Compound & Space group & Method & Remark & Excess enthalpy over a mechanical mixture of I4/mmm NbTiSi and I4/mmm NbTaSi [meV per atom] \\
\hline
Nb2TaTiSi2 & Immm & r²SCAN & doubtful: the cell and its end members may not have kept one structure & -9.964 \\